Calculated properties

Calculations on a (001) film of Ru2Co3 (about 13 Å thick ({110} on the underlying cubic axes), with Pd for the outermost Ru) with DFT (r2SCAN) yield a net magnetic moment μ of 1.25 μB per atom. Calculations on BaPdZn$_2$ (R3m) with DFT (PBEsol) yield a C$_{13}$ of 21.36 GPa, a C$_{33}$ of 73.96 GPa, a C$_{44}$ of 9.44 GPa, a Voigt-Reuss-Hill Poisson ratio ν$_{VRH}$ of 0.341, a speed of sound (longitudinal, polycrystalline) of 3.403 km/s and a shear sound speed (polycrystalline) of 1.673 km/s. With DFT (r2SCAN), we obtain for a (100)-oriented InGa$_2$As$_2$Sb surface (Imm2) (4.2 Å film) a valence band maximum below the vacuum level of 5.24 eV. Calculations on Fe$_{In}$ (site 3 of 4) in In$_4$NP$_2$As (P1) (1 in 16) with DFT (PBEsol) (remark: doubtful: the moment doesn't fit the electron count, so bands are partly filled on this k-mesh) yield a total spin magnetic moment of the cell of 4.667 Bohr magnetons and a highest spin magnetic moment among all atomic sites of 3.246 Bohr magnetons.